| Compound | Symmetry | System | Functional | Electronic band gap used (HSE06 hybrid functional, spin-orbit effects included) [eV] |
|---|---|---|---|---|
| LuAgMgTe3 | R3m | - | r2SCAN's bands fitted to HSE06's (with spin-orbit coupling) | 1.34 |
| NaCdSb | Pnma | temperature: 900, bands: hse06, carriers: holes, doping: 19 | r2SCAN's bands fitted to HSE06's (with spin-orbit coupling) | 0.41 |
| LuSc5Au6Sb8 | I-4 | temperature: 600, bands: hse06, carriers: electrons, doping: 19 | r2SCAN's bands fitted to HSE06's (with spin-orbit coupling) | 0.78 |
| AgZnGaS3 | Cm | - | r2SCAN's bands fitted to HSE06's (with spin-orbit coupling) | 1.93 |
| YPS | Pnma | - | r2SCAN's bands fitted to HSE06's (with spin-orbit coupling) | 0.86 |
| Ga4Sb3As | I-42m | - | r2SCAN's bands fitted to HSE06's (with spin-orbit coupling) | 0.73 |
| SbAsTe3 | R3m | temperature: 600, bands: hse06, carriers: holes, doping: 19 | r2SCAN's bands fitted to HSE06's (with spin-orbit coupling) | 0.14 |
| ScInO3 | R-3 | - | r2SCAN's bands fitted to HSE06's (with spin-orbit coupling) | 4.88 |
| ternary skutterudite Ge3Ir2Se3 | R-3 | - | r2SCAN's bands fitted to HSE06's (with spin-orbit coupling) | 1.42 |
| orthorhombic zinc monoarsenide | - | temperature: 300, bands: hse06, carriers: electrons, doping: 19 | r2SCAN's bands fitted to HSE06's (with spin-orbit coupling) | 0.90 |
| NaCuIn2Te4 | I-4 | temperature: 600, bands: hse06, carriers: holes, doping: 19 | r2SCAN's bands fitted to HSE06's (with spin-orbit coupling) | 1.04 |
| Zn2AuAlTe4 | I-42m | temperature: 600, bands: hse06, carriers: holes, doping: 19 | r2SCAN's bands fitted to HSE06's (with spin-orbit coupling) | 1.46 |
| Ag2MgGeTe4 | I-4 | temperature: 900, bands: hse06, carriers: holes, doping: 19 | r2SCAN's bands fitted to HSE06's (with spin-orbit coupling) | 0.90 |
| CuAu2TaTe4 | P-42m | temperature: 600, bands: hse06, carriers: electrons, doping: 19 | r2SCAN's bands fitted to HSE06's (with spin-orbit coupling) | 1.40 |
| NbSe2I2 | C2/m | temperature: 600, bands: hse06, carriers: electrons, doping: 19 | r2SCAN's bands fitted to HSE06's (with spin-orbit coupling) | 1.77 |
| KGeSb | R-3m | - | r2SCAN's bands fitted to HSE06's (with spin-orbit coupling) | 0.78 |